Task: estimate the PBEsol+DMFT result for NiAg8In5 (Amm2, no. 38).
Answer: largest persistent d-electron local moment in the paramagnet 0.181 μB and largest unscreened (instantaneous) d-shell local moment 0.987 μB

Q: What does PBEsol+DMFT give for Ni substituting for Co (next to 2 Ge and 2 P) in Ca2Co4Ge3P (P4mm) (12.5% Ni)?
A: The largest persistent d-electron local moment in the paramagnet is 0.323 μB and the largest unscreened (instantaneous) d-shell local moment is 1.393 μB.

Q: What does PBEsol+DMFT give for VRu4Si3 (P4/mmm, no. 123)?
A: The largest persistent d-electron local moment in the paramagnet is 0.894 μB, the largest unscreened (instantaneous) d-shell local moment is 1.943 μB and the quasiparticle mass enhancement factor m*/m_b is 1.776.

Task: estimate the PBEsol+DMFT result for a SrNi4Ga2(101) slab (I4/mcm, no. 140) (t_film = 7.9 Å).
Answer: largest persistent d-electron local moment in the paramagnet 0.204 μB, largest unscreened (instantaneous) d-shell local moment 0.982 μB and quasiparticle mass enhancement factor m*/m_b 1.456

Task: estimate the PBEsol+DMFT result for TiTaSn (I4/mmm, no. 139).
Answer: largest persistent d-electron local moment in the paramagnet 0.179 μB, largest unscreened (instantaneous) d-shell local moment 1.659 μB and quasiparticle mass enhancement factor m*/m_b 1.147

Q: What does PBEsol+DMFT give for a Mn-on-Ni substitution in Ba3NiO4 (R-3c, no. 167) (sublattice concentration 1/4)?
A: The largest persistent d-electron local moment in the paramagnet is 4.688 μB and the largest unscreened (instantaneous) d-shell local moment is 4.721 μB.

Task: estimate the PBEsol+DMFT result for a Bi-on-Nb substitution (site 1 of 2) in ZrNb2MoS8 (P3m1, no. 156) (sublattice concentration 1/6).
Answer: largest persistent d-electron local moment in the paramagnet 0.317 μB and largest unscreened (instantaneous) d-shell local moment 1.780 μB

Task: estimate the PBEsol+DMFT result for Ni substituting for Cu in PdCuF6 (R-3) (1 in 4).
Answer: largest persistent d-electron local moment in the paramagnet 1.884 μB and largest unscreened (instantaneous) d-shell local moment 1.918 μB

Task: estimate the PBEsol+DMFT result for a neutral vacant Co site in Ru5Co (R32, no. 155) (24-site supercell).
Answer: largest persistent d-electron local moment in the paramagnet 0.316 μB and largest unscreened (instantaneous) d-shell local moment 1.588 μB

Q: What does PBEsol+DMFT give for CsLiMnTe2 (I-4m2, no. 119) (remark: not the ground state)?
A: The largest persistent d-electron local moment in the paramagnet is 4.808 μB and the largest unscreened (instantaneous) d-shell local moment is 4.829 μB.

Task: estimate the PBEsol+DMFT result for the (0001) surface of MnAu3 (P63/mmc) (4.7 Å film) (remark: not the ground state).
Answer: largest persistent d-electron local moment in the paramagnet 4.121 μB and largest unscreened (instantaneous) d-shell local moment 4.182 μB

Task: estimate the PBEsol+DMFT result for a Zn-on-Fe substitution in FeRh4Si2 (R-3m, no. 166) (sublattice concentration 1/4).
Answer: largest persistent d-electron local moment in the paramagnet 2.815 μB and largest unscreened (instantaneous) d-shell local moment 2.970 μB

Q: What does PBEsol+DMFT give for Ag2Mn2TiSe6 (P-31m, no. 162)?
A: The largest persistent d-electron local moment in the paramagnet is 3.936 μB and the largest unscreened (instantaneous) d-shell local moment is 4.056 μB.

Task: estimate the PBEsol+DMFT result for the (111) surface of V (Im-3m) (3.4 Å film).
Answer: largest persistent d-electron local moment in the paramagnet 0.346 μB, largest unscreened (instantaneous) d-shell local moment 1.955 μB and quasiparticle mass enhancement factor m*/m_b 1.317

Task: estimate the PBEsol+DMFT result for MnPd5Si (P4/mmm, no. 123).
Answer: largest persistent d-electron local moment in the paramagnet 4.171 μB and largest unscreened (instantaneous) d-shell local moment 4.245 μB

Q: What does PBEsol+DMFT give for a Nb-on-W substitution in triclinic cupric tungstate (sublattice concentration 1/4) (remark: not the ground state)?
A: The largest persistent d-electron local moment in the paramagnet is 0.956 μB and the largest unscreened (instantaneous) d-shell local moment is 1.018 μB.

Task: estimate the PBEsol+DMFT result for Ag2MnF6 (C2/m, no. 12).
Answer: largest persistent d-electron local moment in the paramagnet 2.990 μB and largest unscreened (instantaneous) d-shell local moment 3.113 μB

Task: estimate the PBEsol+DMFT result for a film, in (010) orientation, of RuPdO4 (thickness ≈ 10 Å, indexed as {110} in the underlying tetragonal cell, N substituted for the outermost O).
Answer: largest persistent d-electron local moment in the paramagnet 1.038 μB and largest unscreened (instantaneous) d-shell local moment 1.792 μB

Q: What does PBEsol+DMFT give for Zr2Ti3CrN6 (P-1)?
A: The largest persistent d-electron local moment in the paramagnet is 2.098 μB and the largest unscreened (instantaneous) d-shell local moment is 2.566 μB.

Q: What does PBEsol+DMFT give for BaPdMnGa (Cm)?
A: The largest persistent d-electron local moment in the paramagnet is 3.626 μB and the largest unscreened (instantaneous) d-shell local moment is 3.732 μB.

Q: What does PBEsol+DMFT give for Fe4Co (P-3m1)?
A: The largest persistent d-electron local moment in the paramagnet is 0.459 μB, the largest unscreened (instantaneous) d-shell local moment is 1.883 μB and the quasiparticle mass enhancement factor m*/m_b is 1.599.

Task: estimate the PBEsol+DMFT result for a F-on-S substitution in 1T-vanadium(IV) sulfide (doped with 5.56% fluorine).
Answer: largest persistent d-electron local moment in the paramagnet 0.695 μB and largest unscreened (instantaneous) d-shell local moment 1.907 μB

Q: What does PBEsol+DMFT give for Ca6NiAs2 (P-62m, no. 189)?
A: The largest persistent d-electron local moment in the paramagnet is 0.022 μB and the largest unscreened (instantaneous) d-shell local moment is 0.882 μB.

Task: estimate the PBEsol+DMFT result for a Ge-on-C substitution in YMnC2 (P63/mmc, no. 194) (sublattice concentration 1/16).
Answer: largest persistent d-electron local moment in the paramagnet 2.477 μB and largest unscreened (instantaneous) d-shell local moment 2.925 μB